{"formula": "bare Cu(111) surface", "case": "reaction MoO2(acac)2 → MoO(acac)2* + O* (MoO2(acac)2 = bis(acetylacetonato)dioxomolybdenum), 1.48 nm² surface unit cell, gas-phase pressure of 10 Pa", "xc": "transition-state theory on r²SCAN+rVV10", "remark": "this method missed its lab check on sticking probabilities; the path was followed in a higher electronic state; with estimated vibrations", "log10 of the first-order pre-exponential factor for reaction of the adsorbed species in s⁻¹ at 250 °C": 11.5, "log10(k/s⁻¹) from the adsorbed state at 250 °C": -2.0}
{"formula": "a-HfO2 (6.7 OH/nm²)", "case": "reaction O-[C3H9Si]* + HfCp(OMe)3 → O-Hf(C5H5)(OMe)2* + [C3H9Si]OMe (HfCp(OMe)3 = (cyclopentadienyl)trimethoxohafnium) at a full inhibitor layer of (dimethylamino)trimethylsilane (bound by SiMe3(NMe2) + H* → SiC3H9* + C2H7N; 2.5 per nm²), less one molecule per cell,, 1.19 nm² surface unit cell, gas-phase pressure of 10 Pa", "xc": "transition-state theory on r²SCAN+rVV10", "remark": "not checked against measurements; from a constrained structure, not a true saddle; one patch of a glass that a learned potential made; with estimated vibrations", "log10 of the first-order pre-exponential factor for reaction of the adsorbed species in s⁻¹ at 250 °C": 13.1, "log10(k/s⁻¹) from the adsorbed state at 250 °C": 0.4}
{"formula": "clean TiN(100) surface", "case": "reaction Si2Cl6 → Si(SiCl3)Cl2* + Cl* at a full inhibitor layer of aniline (bound by aniline → C6H6N* + ½ H2; 4.5 per nm²), 1.78 nm² surface unit cell, gas-phase pressure of 10 Pa", "xc": "transition-state theory on r²SCAN+rVV10", "remark": "not checked against measurements; from a constrained structure, not a true saddle; its electronic state is in doubt; the top may be a constrained point on the way into the layer; with estimated vibrations", "log10 of the first-order pre-exponential factor for reaction of the adsorbed species in s⁻¹ at 400 °C": 11.8, "log10(k/s⁻¹) from the adsorbed state at 400 °C": -3.2}